DFT-LDA gives monoclinic ordered W<sub>0.5</sub>Mo<sub>0.5</sub>O<sub>3</sub> in P2<sub>1</sub>/m, no. 11 (-1.5% equibiaxial strain in (001)) a theoretical bandgap of 0.54 eV.